First-principles data

At the r²SCAN level, Ca2AgZn3 (space group Cm) shows an elastic constant C44 of 20.8 GPa, an elastic constant C55 of 21.9 GPa, an elastic constant C66 of 22.5 GPa, an elastic constant C15 of -2.0 GPa, an elastic constant C25 of 9.8 GPa and an elastic constant C35 of -2.2 GPa.

According to r²SCAN, La₃ScIn₄ (space group P4/mmm) has an absorption cross section per unit volume of a small sphere in water from 400 to 700 nm of 18 μm²/μm³ and an absorption cross section per unit volume of a small sphere in water from 700 to 1350 nm of 4.8 μm²/μm³.

According to r²SCAN, MoCuAl₂ (space group Cmmm) has an interband contribution to ε_2 at 0.5 eV of 29, an interband contribution to ε_2 at 0.75 eV of 30, an interband contribution to ε_2 at 1 eV of 21, an interband contribution to ε_2 at 1.25 eV of 20, an interband contribution to ε_2 at 1.5 eV of 22 and an interband contribution to ε_2 at 2 eV of 20.

At the r²SCAN level, Zr4MnGa3 (space group Pmm2) shows a Drude plasma energy ħΩ_p of 2.61 eV, a root-mean-square Fermi velocity of 2.86 ×10⁵ m/s, an electrical resistivity times electron MFP of 22.8 ×10⁻¹⁶ Ω m², a plasma frequency along the direction where it is lowest of 0.69 eV, a largest intraband plasma frequency of 3.38 eV and a ρ × λ (best axis) of 13.6 ×10⁻¹⁶ Ω m².

According to r²SCAN, Ca3MoO6 (space group R-3) has a m_e* in the ab plane of 2.3 m_e and an electron effective mass along [001] of 2.9 m_e.

At the r²SCAN with spin–orbit coupling level, RbAgLa₂Br₈ (space group P2/m) shows a valence-band spin splitting of 0.00 meV, an α (VB spin splitting) of 0.00 eV Å, a spin-splitting energy ΔE (CB) of 0.00 meV and a spin-splitting coefficient α for conduction electrons of 0.00 eV Å.

According to HSE06, C₁₃H₁₄N₂O₂ (space group P-1) has a calculated bandgap of 2.52 eV.

At the r²SCAN+rVV10 level, Ba₄RhAg (space group C2/c) shows a mean atomic volume of 40.9 A^3/atom.